crystal; space group; case; theory; remark; result
In4Al2B2Sb3As5; Amm2; -; DFT-HSE06; doubtful: it includes the strain energy of another functional's geometry; energy of mixing ΔE_mix (reference states: In2AlBSb4 and In2AlBAs4, both in space group Pmm2) 2.067 meV atom⁻¹
SiO2; -; (001)-oriented slab, about 9 Å thick, with S for the outermost O; DFT (LDA); -; "average distance from each atom to its closest neighbor 1.655 Å; thickness t measured between outermost atomic centres 8.844 Å; nearest-neighbour separation between a substitutional atom and the host film 1.934 Å"
BPC2; P222_1; (110) surface plane, 8.6 Å film; vdW-DF-cx; -; E_vac − E_CBM 4.8 eV
hexagonal close-packed Pt; -; (10-10) surface plane, 12.0 Å film; DFT-PBE; -; "average distance from each atom to its closest neighbor 2.742 Å; distance between the top and bottom atomic planes of the slab 9.539 Å; shortest interatomic distance 2.734 Å"
CV2; P-3m1; neutral vanadium-site vacancy, under +2.25% of biaxial strain in the (0001) plane, 27-atom cell; DFT-PBEsol; -; density of electronic states g(E) within roughly 0.4 eV on either side of the Fermi level 0.744 states/eV per atom
W4S7Te; P3m1; chlorine substituting for sulfur (site 2 of 7), 1 in 21; DFT (LDA); doubtful; "total magnetization of the cell 0.267 μ_B; maximum local spin moment 0.049 μ_B"
HfTi7Si8; Pm; -; PW91; -; density of electronic states g(E) within roughly 0.4 eV on either side of the Fermi level 0.408 states/eV per atom
Zr2MoRh3; R-3m; neutral zirconium-site vacancy, 24-atom cell; DFT-PBE; doubtful: the average over energy may be far from the value at the Fermi level itself, and can even change the other way; density of electronic states g(E) within roughly 0.4 eV on either side of the Fermi level 0.875 states/eV per atom
W6Re; P-1; chromium substituting for rhenium, 1 in 4; DFT-PBEsol; -; "cell length a 2.722 Å; unit-cell edge length b 4.434 Å; length of lattice vector c 9.270 Å; mean distance between the dopant and its 8 nearest neighbours 2.687 Å; relative change in volume per atom -0.624 %"
Ge7Si5; P3m1; phosphorus substituting for silicon (site 5 of 5), 20% P; DFT-r2SCAN; -; "cell length a 3.945 Å; length of lattice vector c 19.19 Å; mean distance between the dopant and its 4 nearest neighbours 2.389 Å; relative change in volume per atom 0.106 %"
cubic ZrN; -; (001) surface plane, 18.2 Å film; PET-MAD-S 1.6 (machine-learned potential); -; γ_surf 1.4 J/m^2
CsRbMnHgF6; F-43m; -; PET-OMat-S (machine-learned potential); doubtful: the cell is unstable against strain in DFT; "Hill-averaged shear modulus GH 19.89 GPa; VRH-averaged elastic modulus E 53.19 GPa; Poisson's ratio νH in the Hill approximation 0.337; longitudinal sound velocity vl (polycrystalline) 3.881 km/s; vt (polycrystal) 1.924 km/s; ΘD (elastic) 244.5 K"